First-principles data

detailed balance with unit sticking on r²SCAN+rVV10//rev-vdW-DF2 gives AlH2(iPr-amd) adsorbed on Co(0001) (iPr-amd: N,N'-diisopropylacetamidinate) (remark: the same calculation in rev-vdW-DF2 missed its lab check on binding energies) a common logarithm of the desorption rate coefficient k_des in s⁻¹ at 200 °C of -5.1, a common logarithm of the desorption rate coefficient k_des in s⁻¹ at 300 °C of -0.7 and a common logarithm of the desorption rate coefficient k_des in s⁻¹ at 400 °C of 2.3.